Calculated properties

compound & symmetry & case & functional & result \\
\hline
rhombohedral lithium niobate & R3c, rhombohedral & Pt substitutional on Nb & r2SCAN meta-GGA & distance from the Pt atom to its nearest neighbour, O (charge +2) 1.89 Å; displacement of the Pt atom from the lattice site (charge +2) 0.13 Å; distance from the Pt atom to its nearest neighbour, O (charge +1) 1.89 Å; displacement of the Pt atom from the lattice site (charge +1) 0.13 Å; distance from the Pt atom to its nearest neighbour, O (charge -1) 2.00 Å; displacement of the Pt atom from the lattice site (charge -1) 0.17 Å \\
MgZnO2 & Pmc21 & Pt on Zn's site, an ordered alloy & HSE06 hybrid DFT & distance from the Pt atom to its nearest neighbour, O (charge -1) 2.02 Å; displacement of the Pt atom from the lattice site (charge -1) 0.70 Å; distance from the Pt atom to its nearest neighbour, O (charge -2) 2.03 Å; displacement of the Pt atom from the lattice site (charge -2) 0.92 Å \\
HfSiO4 & I41/amd & Pt on Si's site & HSE06 hybrid DFT & distance from the Pt atom to its nearest neighbour, O (charge +2) 1.78 Å; displacement of the Pt atom from the lattice site (charge +2) 0.31 Å; distance from the Pt atom to its nearest neighbour, O (charge +1) 1.82 Å; displacement of the Pt atom from the lattice site (charge +1) 0.02 Å; distance from the Pt atom to its nearest neighbour, O (charge 0) 1.85 Å; displacement of the Pt atom from the lattice site (charge 0) 0.05 Å \\
HfZrO$_4$ (HZO) & P$\bar{1}$, triclinic & Pt substitutional on Zr, atomically ordered alloy & HSE06 hybrid DFT & distance from the Pt atom to its nearest neighbour, O (charge -2) 1.96 Å; displacement of the Pt atom from the lattice site (charge -2) 0.85 Å; distance from the Pt atom to its nearest neighbour, O (charge -4) 1.92 Å; displacement of the Pt atom from the lattice site (charge -4) 1.40 Å \\
trigonal yttrium oxyfluoride & - & Pt substitutional on Y & DD-RSH-CAM & distance from the Pt atom to its nearest neighbour, O (charge -3) 2.01 Å; displacement of the Pt atom from the lattice site (charge -3) 1.17 Å \\